| compound | space group | case | theory | result |
|---|---|---|---|---|
| Ca$_2$CrI$_6$ | No. 162 | at 1 GPa | hybrid DFT (HSE06) | largest spin moment on one atom 3.849 μB |
| BaTaCoO$_6$ | No. 149 | spins up-up-down | N12 | largest spin moment on one atom 1.079 μB; energy relative to the parallel start 67.09 meV per Co atom |
| CCoTS | No. 42 | -3% uniaxial strain along [010] | hybrid DFT (HSE06) | largest spin moment on one atom 2.399 μB |
| Au$_2$Co$_2$TeO$_6$ | No. 12 | on the lattice of Ag2Co2TeO6 | OFR2 | largest spin moment on one atom 2.586 μB |